crystal & case & theory & remark & result \\
\hline
thermal ALD of TaSi2 on Si-terminated TaSi2(10-12) from Ta((CH3)3CN)(N(CH3)2)3, then SiH4, then H2 & doses: 10 Pa for 2 s then 100 Pa for 10 s then 100 Pa for 10 s, with 5 s purges & a mean-field microkinetic model on rev-vdW-DF2 (worse than guessing on published processes) & this model missed its lab check; growth from the precursor alone may be false; the model has no sink for the precursor's carbon, so any that stays limits growth; saturation is unsure, as dense layers rebuild the surface; no growth of TaSi2, with solid Si3N4 favoured; that may be false, as this functional puts deposition too far uphill; not yet steady & net areal density of Si atoms added per cycle at 200 °C 0.00 atoms/nm²; net areal density of Ta atoms added per cycle at 200 °C 0.00 atoms/nm²; net areal density of Si atoms added per cycle at 300 °C 0.016 atoms/nm²; net areal density of Ta atoms added per cycle at 300 °C 0.0079 atoms/nm²; net areal density of Si atoms added per cycle at 400 °C 0.035 atoms/nm²; net areal density of Ta atoms added per cycle at 400 °C 0.017 atoms/nm² \\
thermally driven ALD of WSi$_2$ on Si-terminated tetragonal-phase WSi$_2$(112) with W((CH$_3$)$_3$CN)2(N(CH$_3$)$_2$)2 in the first half-cycle and SiH$_3$CH$_3$ in the second & doses: 10 Pa for 2 s then 100 Pa for 10 s, with 5 s purges & a mean-field microkinetic model on RPBE//rev-vdW-DF2 (worse than guessing on published processes) & this model missed its lab check; growth from the precursor alone may be false; the model has no sink for the precursor's carbon, so any that stays limits growth; saturation is unsure, as dense layers rebuild the surface; no growth of WSi2, with solid C favoured; that may be false, as this functional puts deposition too far uphill & net areal density of Si atoms added per cycle at 300 °C 0.00 atoms/nm²; net areal density of W atoms added per cycle at 300 °C 0.00 atoms/nm² \\
thermal ALD of TiSi2 on Si-terminated C54-TiSi2(111) from TiCpCl3, then SiH2Cl2 & doses: 10 Pa for 2 s then 100 Pa for 10 s, with 5 s purges & a mean-field microkinetic model on rev-vdW-DF2 (worse than guessing on published processes) & this model missed its lab check; the model has no sink for the precursor's carbon, so any that stays limits growth; saturation is unsure, as dense layers rebuild the surface; no growth of TiSi2; that may be false, as this functional puts deposition too far uphill & net areal density of Si atoms added per cycle at 100 °C 0.00 atoms/nm²; net areal density of Ti atoms added per cycle at 100 °C 0.00 atoms/nm² \\